{"formula": "NaSmP₂S₆", "sg": "No. 14", "xc": "rVV10", "formation energy per atom [eV per atom]": -1.0}
{"formula": "lacunar spinel GaNb₄S₈", "xc": "revPBE", "formation energy per atom [eV per atom]": -1.0}
{"formula": "Ca₄GdO(BO₃)₃", "sg": "No. 8", "xc": "r2SCAN+D4", "formation energy per atom [eV per atom]": -3.2}
{"formula": "Sr₅Nb₄O₁₅", "sg": "No. 165", "xc": "HSEsol", "formation energy per atom [eV per atom]": -3.1}
{"formula": "α-PbAlO(BO₃)", "xc": "r2SCAN+D4", "formation energy per atom [eV per atom]": -2.6}
{"formula": "Bi2Hg3S2Cl8", "sg": "C2/m", "xc": "rev-vdW-DF2", "formation energy per atom [eV per atom]": -0.8}
{"formula": "K₂Ce(PO₄)₂", "sg": "No. 141", "xc": "r2SCAN", "formation energy per atom [eV per atom]": -2.8}
{"formula": "Cu3Mg(OH)6Cl2", "sg": "P-3m1", "xc": "SCAN", "formation energy per atom [eV per atom]": -1.2}
{"formula": "cubic Y₂O₃", "sg": "No. 206", "experimental value": "formation enthalpy -1905.3 kJ/mol (298 K)", "xc": "HSE06", "formation energy per atom [eV per atom]": -3.7}
{"formula": "CrCl₂", "sg": "No. 58", "experimental value": "formation enthalpy -395.4 kJ/mol (orthorhombic, 298 K)", "xc": "PBE", "formation energy per atom [eV per atom]": -1.0}
{"formula": "Li₂ZnGe", "sg": "No. 216", "xc": "HSE06", "formation energy per atom [eV per atom]": -0.4}
{"formula": "K₂B₄O₇", "sg": "No. 2", "experimental value": "K2B4O7 (phase not stated): formation enthalpy -796.9 kcal/mol (polycrystal, 298 K, solution calorimetry)", "xc": "HSE06", "formation energy per atom [eV per atom]": -2.5}
{"formula": "ZnMn2O4", "sg": "I41/amd", "experimental value": "formation enthalpy -1337 kJ/mol, or -1.9796 eV/atom (hetaerolite, 298.15 K)", "xc": "PBE+U", "formation energy per atom [eV per atom]": -1.9}
{"formula": "inverse spinel MgIn₂S₄", "sg": "No. 74", "xc": "rVV10", "formation energy per atom [eV per atom]": -0.9}
{"formula": "Hg3AsS4Br", "sg": "P63mc", "xc": "r2SCAN+rVV10, corrected for spin-orbit coupling", "formation energy per atom [eV per atom]": -0.3}
{"formula": "MnSn₂", "sg": "No. 140", "experimental value": "formation enthalpy -27.4 kJ/mol (tetragonal, 298 K)", "xc": "PET-OMat (a learned potential that was trained on PBE), at its own relaxed structure and not DFT's", "formation energy per atom [eV per atom]": 0.0}